Computed values

rhombohedral Ba7Nb6O21 (R-3m)
functional: r²SCAN
formation energy: -3.18 eV per atom

monoclinic Lu2HfSnS6 (C2/m)
functional: r²SCAN+rVV10
bulk modulus K: 47 GPa

BaLa2O4 (Fd-3m), (100) surface
functional: G₀W₀@r²SCAN, with the vacuum from r²SCAN
G₀W₀ ionization energy (IE) of the lowest-energy facet: 5.16 eV
electron affinity χ at the G_0W_0 level: -0.05 eV

chalcopyrite copper indium ditelluride
functional: HSEsol
calculated minimum direct band gap: 1.05 eV
mass density: 6.11 g/cc
measured: band gap = 0.97 eV (chalcopyrite, single crystal, 1.1e+17 carriers per cm³, 300 K, n-type, annealed in In, optical absorption), density = 6.1 g/cm³ (chalcopyrite)

Zr6Pd7Sn10 (C222)
functional: r²SCAN
volume per atom: 21.9 Å3/atom

trigonal Au3Ti6N4 (P-31m)
functional: r²SCAN
G: 74 GPa
Young's modulus E: 198 GPa

triclinic CrZr30TiO15N33 (P1)
functional: r²SCAN
volume per atom: 12.9 Å3/atom

CrRhTe2 (P-3m1)
functional: r²SCAN
net spin moment: 0.00 μB per atom

monoclinic Ba4Bi2RhIrO10 (C2)
functional: r²SCAN
bulk modulus K: 83 GPa

Si4N5 (C2/m), compare: mixture
functional: GGA-PBEsol
V0 (PBEsol): 11.25 Å3/atom
formation energy calculated with the PBEsol functional: -1.111 eV per atom

Lu2C (Fd-3m)
functional: r²SCAN+D4
mass density: 9.84 g/cc
decomposition energy (negative if stable): 8 meV per atom
N(EF): 0.50 per eV per atom

orthorhombic Li2PaI6 (Pnma)
functional: r²SCAN+rVV10
formation energy: -1.25 eV per atom